Simulation summary

Crystal & Symmetry & Theory & Remark & Result \\
\hline
BaSm$_2$CuO$_5$ & P4/mbm & DFT-r2SCAN & - & spin polarisation of the current along its most favourable direction 0.00 %; maximum altermagnetic spin splitting 0.00 eV; average AM spin splitting 0.000 eV; energy of the lowest non-altermagnetic order relative to the lowest altermagnetic order -1.8 meV per magnetic atom \\
LiCrO$_2$ & C2/c & r²SCAN+U & not an altermagnet & spin polarisation of the current along its most favourable direction 0.00 %; maximum altermagnetic spin splitting 0.00 eV; average AM spin splitting 0.000 eV \\